Simulation summary

| Formula | System | Method | Remark | Distance from N to the nearest host atom [Å] | Coordination number of N |
|---|---|---|---|---|---|
| additional N atom in a-Ta$_{4}$N$_{5}$ | mean over cells, at the highest saddle of the easiest endless path | DFT-r2SCAN | a learned potential made the glass | 1.58 | 4 |